Calculated properties

According to r2SCAN, cubic ScZrRhCu (F-43m, #216) (under 6 GPa) (remark: without LO-TO splitting) has a highest Γ-point phonon frequency of 245 cm⁻¹.

According to PET-OMAD-S (machine-learned potential), rhombohedral ordered In0.6Ga0.4P0.8Sb0.2 (R3m, #160) ((0001) biaxial strain, ε = +0.8%) (remark: without LO-TO splitting) has a highest Γ-point phonon frequency of 346 cm⁻¹.

According to r2SCAN, Ti3Zn2Si (P4/mmm) (remark: without LO-TO splitting) has a highest Γ-point phonon frequency of 370 cm⁻¹.

At the r²SCAN+rVV10 level, WTe3Se8 (R-3m) (at 4 GPa) (remark: without LO-TO splitting) shows a highest Γ-point phonon frequency of 227 cm⁻¹.